DFT results

Formula  Case  Functional  Remark  Standard Gibbs energy change at 25 °C [kJ/mol]
aqueous conversion of [Cu(C2O4)(OH)]²⁻ (linear, singlet, ligand bound by 1 carboxyl O) to [Cu(C2O4)(OH)]²⁻ (T-shaped, singlet, ligand bound by 2 carboxyl O)  ligand, in any protonation state: oxalate  LC-ωPBE-D3(BJ)/SMD//B3LYP-D4 with no outer waters  not checked against measurements  1.8
the aqueous conversion of [Fe(CN)2(H2O)4] (octahedral, quintet, ligand bound by 2 C) to [Fe(CN)2(H2O)4] (octahedral, singlet, ligand bound by 2 C)  ligand, in any protonation state: cyanide  PBE0-D3(BJ)/SMD//B3LYP-D4 with no outer waters  not checked against measurements  89.6
the aqueous conversion of [Zr(H3SiO4)(OH)(H2O)6]²⁺ (dodecahedral, singlet, ligand bound by 1 O, protonated at O ×3) to [Zr(H3SiO4)(OH)(H2O)5]²⁺ (pentagonal bipyramidal, singlet, ligand bound by 1 O, protonated at O ×3)  balanced by liquid water; ligand, in any protonation state: silicate  ωB97M-V/SMD//B3LYP-D4 with 12 explicit outer waters and a learned potential's vibrations  not checked against measurements; unsure by about 10 kJ/mol  17.0
aqueous conversion of [MoO2(C4H3O6)(OH)(H2O)]²⁻ (distorted octahedral, singlet, ligand bound by 1 alcohol O and 1 carboxyl O, protonated at alcohol O) to [MoO2(C4H3O6)(OH)]²⁻ (octahedral, singlet, ligand bound by 1 alcohol O and 2 carboxyl O, protonated at alcohol O)  balanced by liquid water; ligand, in any protonation state: L-tartrate  r2SCAN-D4/SMD//B3LYP-D4 with no outer waters  not checked against measurements  -6.8
aqueous conversion of [NbO(O2)(OH)3(H2O)]²⁻ (distorted pentagonal bipyramidal, singlet, ligand bound by 2 O) to [NbO(O2)(OH)3]²⁻ (pentagonal pyramidal, singlet, ligand bound by 2 O)  balanced by liquid water; ligand, in any protonation state: peroxide  LC-ωPBE-D3(BJ)/SMD//B3LYP-D4 with no outer waters  not checked against measurements  -8.0
aqueous conversion of [In(C2O4)3]³⁻ (distorted octahedral, singlet, ligand bound by 6 carboxyl O) to [In(C2O4)3(H2O)]³⁻ (capped trigonal prismatic, singlet, ligand bound by 6 carboxyl O)  balanced by liquid water; ligand, in any protonation state: oxalate  r2SCAN-D4/SMD//B3LYP-D4 with no outer waters  not checked against measurements  18.4
aqueous conversion of [Cu(C3H2O4)(H2O)2]⁻ (T-shaped, singlet, ligand bound by 1 carboxyl O) to [Cu(C3H2O4)(H2O)]⁻ (T-shaped, singlet, ligand bound by 2 carboxyl O)  balanced by liquid water; ligand, in any protonation state: malonate  LC-ωPBE-D3(BJ)/SMD//B3LYP-D4 with no outer waters  not checked against measurements  -16.1
aqueous conversion of [Ba(H2O)9]²⁺ (capped square antiprismatic, singlet) to [Ba(H2O)8]²⁺ (square antiprismatic, singlet)  stoichiometry completed with H₂O(l)  ωB97M-V/SMD//B3LYP-D4 with no outer waters  not checked against measurements  -4.7
aqueous conversion of [Fe(NH3)(H2O)5]²⁺ (octahedral, quintet) to [Fe(NH3)(H2O)4]²⁺ (trigonal bipyramidal, quintet)  stoichiometry completed with H₂O(l)  PBE0-D3(BJ)/SMD//B3LYP-D4 with no outer waters  not checked against measurements  9.5
the aqueous conversion of [Bi(C6H5N3)(OH)(H2O)6]²⁺ (distorted dodecahedral, singlet, ligand bound by 1 ring N, protonated at ring N) to [Bi(C6H4N3)(H2O)7]²⁺ (dodecahedral, singlet, ligand bound by 1 ring N)  balanced by liquid water; ligand, in any protonation state: benzotriazole  ωB97M-V/SMD//B3LYP-D4 with no outer waters  not checked against measurements  7.1
aqueous conversion of [Al(C5H8NO4)(OH)(H2O)4]⁺ (octahedral, singlet, ligand bound by 1 carboxyl O, protonated at amine N) to [Al(C5H7NO4)(H2O)3]⁺ (octahedral, singlet, ligand bound by 1 amine N and 2 carboxyl O)  balanced by liquid water; ligand, in any protonation state: L-glutamate  r2SCAN-D4/SMD//B3LYP-D4 with no outer waters  not checked against measurements  4.6
aqueous conversion of [Cr(C2H8N2)(H2O)4]³⁺ (octahedral, quartet, ligand bound by 2 amine N) to [Cr(C2H9N2)(OH)(H2O)4]³⁺ (octahedral, quartet, ligand bound by 1 amine N, protonated at amine N)  balanced by liquid water; ligand, in any protonation state: ethylenediamine  PBE0-D3(BJ)/SMD//B3LYP-D4 with no outer waters  not checked against measurements  2.9
aqueous conversion of [Cu(C4H4NO2)(H2O)] (linear, singlet, ligand bound by 1 amide N) to [Cu(C4H4NO2)(H2O)2] (T-shaped, singlet, ligand bound by 1 amide N)  balanced by liquid water; ligand, in any protonation state: succinimidate  r2SCAN-D4/SMD//B3LYP-D4 with no outer waters  not checked against measurements  -1.4
aqueous conversion of [Zn(C4H4O6)(H2O)5] (octahedral, singlet, ligand bound by 1 carboxyl O, protonated at alcohol O ×2) to [Zn(C4H4O6)(H2O)3] (octahedral, singlet, ligand bound by 1 alcohol OH and 2 carboxyl O, protonated at alcohol O and coordinated alcohol O)  balanced by liquid water; ligand, in any protonation state: L-tartrate  PBE0-D3(BJ)/SMD//B3LYP-D4 with no outer waters  not checked against measurements  -4.8
aqueous conversion of [Fe(OH)(H2O)5]⁺ (octahedral, quintet) to [Fe(OH)(H2O)4]⁺ (trigonal bipyramidal, quintet)  stoichiometry completed with H₂O(l)  r2SCAN-D4/SMD//B3LYP-D4 with no outer waters  not checked against measurements  2.6
aqueous conversion of [Bi(NH3)4(H2O)4]³⁺ (distorted dodecahedral, singlet) to [Bi(NH3)4]³⁺ (seesaw, singlet)  stoichiometry completed with H₂O(l)  r2SCAN-D4/SMD//B3LYP-D4 with no outer waters  not checked against measurements  13.6
the aqueous conversion of [RuO2F2(H2O)] (trigonal bipyramidal, triplet) to [RuOF2(OH)2] (trigonal bipyramidal, singlet)  balanced by liquid water  PBE0-D3(BJ)/SMD//B3LYP-D4 with no outer waters  not checked against measurements  16.3
the aqueous conversion of [Bi(C2H3O2)(H2O)6]²⁺ (dodecahedral, singlet, ligand bound by 2 carboxyl O) to [Bi(C2H3O2)(H2O)7]²⁺ (square antiprismatic, singlet, ligand bound by 1 carboxyl O)  balanced by liquid water; ligand, in any protonation state: acetate  PBE0-D3(BJ)/SMD//B3LYP-D4 with no outer waters  not checked against measurements  15.7
the aqueous conversion of [Ni(C6H5O7)(OH)(H2O)2]²⁻ (octahedral, triplet, ligand bound by 1 alcohol OH and 2 carboxyl O, protonated at coordinated alcohol O) to [Ni(C6H5O7)(OH)(H2O)3]²⁻ (octahedral, triplet, ligand bound by 1 alcohol OH and 1 carboxyl O, protonated at coordinated alcohol O)  balanced by liquid water; ligand, in any protonation state: citrate  r2SCAN-D4/SMD//B3LYP-D4 with no outer waters  not checked against measurements  28.6
the aqueous conversion of [Bi(NH3)4(H2O)4]³⁺ (distorted dodecahedral, singlet) to [Bi(NH3)4(H2O)3]³⁺ (pentagonal bipyramidal, singlet)  balanced by liquid water  ωB97M-V/SMD//B3LYP-D4 with no outer waters  not checked against measurements  -3.0
the aqueous conversion of [Ca(H3SiO4)(H2O)6]⁺ (pentagonal bipyramidal, singlet, ligand bound by 1 O, protonated at O ×3) to [Ca(H3SiO4)(H2O)5]⁺ (octahedral, singlet, ligand bound by 1 O, protonated at O ×3)  balanced by liquid water; ligand, in any protonation state: silicate  PBE0-D3(BJ)/SMD//B3LYP-D4 with no outer waters  not checked against measurements  -1.7
aqueous conversion of [La(SO4)(H2O)7]⁺ (capped square antiprismatic, singlet, ligand bound by 2 sulfuryl O) to [La(SO4)(H2O)7]⁺ (square antiprismatic, singlet, ligand bound by 1 sulfuryl O)  ligand, in any protonation state: sulfate  ωB97M-V/SMD//B3LYP-D4 with no outer waters  not checked against measurements  10.3
the aqueous conversion of [TiCl(OH)3(H2O)2] (distorted octahedral, singlet) to [TiCl(OH)3(H2O)] (trigonal bipyramidal, singlet)  balanced by liquid water  LC-ωPBE-D3(BJ)/SMD//B3LYP-D4 with no outer waters  not checked against measurements  0.9
the aqueous conversion of [CdF(OH)(H2O)3] (distorted trigonal bipyramidal, singlet) to [CdF(OH)(H2O)2] (tetrahedral, singlet)  balanced by liquid water  LC-ωPBE-D3(BJ)/SMD//B3LYP-D4 with no outer waters  not checked against measurements; a structure keeps a stray imaginary mode  -3.8